crystal & symmetry & system & functional & remark & result \\
\hline
TmFe2Al & Pnma & - & PBE & - & heat of formation -0.1 eV/atom \\
ordered SnGe0.5Si1.5Sb4 & Pm & - & PBEsol & - & calculated VBM–CBM gap 0.0 eV \\
ordered RbCsSe1.5S1.5 & Cm & - & PET-MAD-S 1.6 (machine-learned potential) & - & cell volume per atom 35 A^3/atom \\
Nb2Se5 & I4/mmm & pressurized to 2 GPa & revTPSS & - & electronic density of states near the Fermi level (within about 0.2 eV) 0.486 states/eV per atom \\
Sc3In2AlN6 & C2/m & - & PET-OMat-S (machine-learned potential) & - & cell volume per atom 12 A^3/atom \\
WSnO5 & Pm & +2.4% [001] uniaxial strain & PBEsol & doubtful: the gap is so narrow that the bands may be inverted & electron band mass 0.42 m0 \\
Bi3GaSc2 & P-6m2 & -2.25% biaxial strain in (11-20), no Poisson relaxation & PBE & - & electronic density of states near the Fermi level (within about 0.2 eV) 0.624 states/eV per atom; strain energy 10.34 meV/atom; average in-plane stress (tensile positive) -2.629 GPa \\
Mg3SeTe2 & Imm2 & - & PBEsol & - & cell volume per atom 31 A^3/atom \\
V3Co & Pm-3n & - & PBE & doubtful & electronic density of states near the Fermi level (within about 0.2 eV) 0.765 states/eV per atom \\
HfSSe & - & sheet & HSE03 & - & ionisation energy 7.1 eV \\
TiTaNb2Ru4 & Amm2 & at 6 GPa & r2SCAN & - & a-axis length 4.303 angstrom; lattice parameter b 6.538 angstrom; lattice constant c 8.595 angstrom; volumetric mass density 11.25 g/cm^3; mean nearest-neighbor separation 2.655 angstrom; d_min(Ta–first shell) 2.657 angstrom \\
AlYN2 & R-3m & - & PBEsol & - & electron band mass 0.31 m0 \\